Computed values

According to r²SCAN+rVV10 on rescaled PBEsol geometries, the step edge parallel to [1-10] between (110) terraces of ruthenium aluminide (RuAl) in Pm-3m, cubic (vicinal (2 2 -1), terrace width = 6.0 Å, step height = 1 layer, unreconstructed, minimum-energy edge termination (PBEsol, midpoint μ), CN_min = 7 (Al), Al excess vs bulk + terraces = 0.5 atoms/period) (remark: this method missed its lab check) has a step formation energy per period (chemical potentials midway between the pure elements' limits) of 244 meV, a step formation energy per length (chemical potentials midway between the pure elements' limits) of 57.9 meV/Å, a step formation energy per period (Ru-rich, at pure Ru's chemical potential) of 594 meV and a step formation energy per period (Al-rich, at pure Al's chemical potential) of -106 meV.
At the r²SCAN+rVV10 on rescaled PBEsol geometries level, the A-type step on the (111) surface of scandium trialuminide (Al3Sc) (L12 structure, unreconstructed, one layer high, from the vicinal (112) surface with terraces 6.7 Å wide, second lowest-energy edge termination in PBEsol at midway chemical potentials, whose least coordinated atom is Al with 7 neighbours, with 0.33 fewer Sc atoms per period than the crystal and its terraces would have) (remark: this method missed its lab check) shows a step formation energy per period (chemical potentials midway between the pure elements' limits) of 900 meV, a step formation energy per length (chemical potentials midway between the pure elements' limits) of 156.0 meV/Å, a step formation energy per period (Al-rich, at pure Al's chemical potential) of 575 meV and a step formation energy per period (Sc-rich, at pure Sc's chemical potential) of 1226 meV.
According to RPBE on rescaled PBEsol geometries, the step edge parallel to [0001] between (10-10) terraces of ruthenium (Ru) in P63/mmc, hexagonal (vicinal surface: (2-1-10), unreconstructed, step height: one layer, terrace width: 4.0 Å, terrace termination: short d12, edge termination: lowest PBEsol energy, min. CN: 7 (Ru)) (remark: the same calculation in r2SCAN+rVV10 missed its lab check) has a step formation energy per period of 968 meV and a step formation energy per length of 225.2 meV/Å.
According to r²SCAN+rVV10 on rescaled PBEsol geometries, the step along [1-11] on the (110) surface of MoSi2 (C11b structure, unreconstructed, one layer high, from the vicinal (2 1 -1) surface with terraces 5.9 Å wide, lowest-energy edge termination in PBEsol at midway chemical potentials, whose least coordinated atom is Si with 5 neighbours, stoichiometric) (remark: this method missed its lab check) has a step formation energy per period of 519 meV and a step formation energy per length of 115.0 meV/Å.